crystal & space group & case & theory & remark & result & experiment \\
\hline
Ga5AgSe8 & P-42m & calculated at 300 K & r²SCAN+rVV10 & - & phonon frequency at which cumulative κ_lat reaches 50% of the total 35 cm-1; phonon frequency at which cumulative κ_lat reaches 90% of the total 86 cm-1 & - \\
CrGaGeO6 & P4_2nm & calculated at 300 K & r²SCAN+U & - & single-grain lattice thermal conductivity κl (a axis, 100 nm grain) 7.2 W m-1 K-1; b-axis lattice thermal conductivity of a single 100 nm grain 7.2 W m-1 K-1; c-axis lattice thermal conductivity of a single 100 nm grain 8.2 W m-1 K-1 & - \\
In2Ba3As4 & C2/m & calculated at 300 K & r²SCAN+rVV10 & - & cubic anharmonic force as a percentage of the harmonic force at classical thermal displacements 22; percentage share of four-phonon interactions in the scattering of heat-conducting phonons 10; tunnelling contribution as a percentage of thermal conductivity 6 & - \\
GaScO3 & P6_3cm & - & r2SCAN meta-GGA & - & phonon frequency ω of the mode with the highest Raman intensity 247 cm-1; percentage contribution of the strongest mode to the total integrated Raman intensity 13; Raman efficiency of the strongest peak 33 ×10⁻⁹ per cm per sr; combined scattering efficiency of all Raman-active modes 250 ×10⁻⁹ per cm per sr; average electronic permittivity εel 4.17 & - \\
Nb3Te4 & P6_3/m & - & r2SCAN meta-GGA & - & λ 0.75; percentage of the electron-phonon coupling constant λ from the three lowest branches 38 %; superconducting Tc 3.9 K; superconducting Tc from anisotropic theory 5.0 K; Tc^McMillan 4.3 K; Tc^AD 4.5 K & superconducting temperature 1.8 K (Nb3Te4 type) \\
CuN3 (copper(I) azide) & I4_1/amd & - & r²SCAN + SOC & The undoped crystal's own electrons and holes change the coefficient by 10 μV/K or more up to 10¹⁸ per cm³ at 900 K, and the second set's often at heavier doping and lower temperature too. Those values hang on the gap, and on giving electrons and holes the same relaxation time. r2SCAN usually makes a gap too narrow. HSE06 gives these bands a gap of 2.03 eV & intrinsic S at 600 K -51 μV K⁻¹; intrinsic S at 900 K -24 μV K⁻¹ & - \\
layered perovskite TiYNaO4 & Pbcm & electron transport & r²SCAN + SOC & - & S at carrier concentration 1e+18 cm⁻³ and T = 600 K -632 μV K⁻¹; S at carrier concentration 1e+19 cm⁻³ and T = 600 K -434 μV K⁻¹; S at carrier concentration 1e+20 cm⁻³ and T = 600 K -236 μV K⁻¹; S at carrier concentration 1e+21 cm⁻³ and T = 600 K -60 μV K⁻¹ & - \\
La2MgSnO6 & P21/c & at 600 K & r2SCAN meta-GGA & - & phonon frequency at which cumulative κ_lat reaches 50% of the total 50 cm-1; phonon frequency at which cumulative κ_lat reaches 90% of the total 182 cm-1 & - \\
KZnP & P63/mmc & - & r2SCAN meta-GGA & - & gravimetric heat capacity at constant volume (298 K) 0.515 kJ/(kg K) & - \\
YAlO3 (yttrium orthoaluminate) & Pnma & - & r2SCAN meta-GGA & - & average energy of the polar longitudinal-optic modes 80 meV & - \\
GaTa(PO4)2(SO4) & Cc & - & r2SCAN meta-GGA & - & Kurtz–Perry effective second-harmonic generation coefficient dKP 1.50 pm/V; d_max for E(2ω) ∥ E(ω) 2.17 pm/V; Miller's delta 0.222 pm/V & - \\
AgZn2GaTe4 & I-42m & electrons & r²SCAN + SOC & - & S at carrier concentration 1e+18 cm⁻³ and T = 300 K -205 μV K⁻¹; S at carrier concentration 1e+19 cm⁻³ and T = 300 K -69 μV K⁻¹; S at carrier concentration 1e+20 cm⁻³ and T = 300 K -53 μV K⁻¹ & - \\